Ta3Si5Ge (C2, no. 5) | r²SCAN (remark: doubtful: it includes the strain energy of another functional's geometry) | energy of mixing from TaSi2 and TaGe2 in the P6222 structure: 12.83 meV/atom